At the PBEsol on HSE06 geometries level, the tin-copper pair (Sn_Hf–Cu_i) in monoclinic HfO2 (P2_1/c) (charge +2, spin 1/2, about C1 symmetry, nucleus: O with 1 Cu at 1.93 Å, 2 Hf at 2.14 to 2.22 Å and 1 Sn at 2.15 Å, 1.93 Å from the atom with the most spin) shows an isotropic ¹⁷O HFCC of -34.8 MHz, an A_dip(¹⁷O) (A∥ = A_iso + 2A_dip) of -17.9 MHz, a ¹⁷O quadrupole coupling constant of 3.74 MHz and a Voronoi spin population of the atom of 0.107 electrons.
At the DD-PBE0 on HSE06 geometries level, the calcium-nitrogen pair (CaZr–NO) in baddeleyite (ZrO2) (charge +2, spin 1/2, on the O site with 3 Zr at a mean 2.09 Å, about C1 symmetry, nucleus: O with 1 N at 1.37 Å and 3 Zr at 2.27 to 2.39 Å, 1.37 Å from the atom with the most spin) shows an isotropic ¹⁷O HFCC of -12.1 MHz, an A_dip(¹⁷O) (A∥ = A_iso + 2A_dip) of -21.3 MHz, a ¹⁷O quadrupole coupling constant of -12.1 MHz and a Voronoi spin population of the atom of 0.111 electrons.